Computed values

PBEsol gives orthorhombic PtSnMn2Cu4S8 (space group Amm2) a mean distance from Pt to its 4 nearest neighbours of 2.336 Å.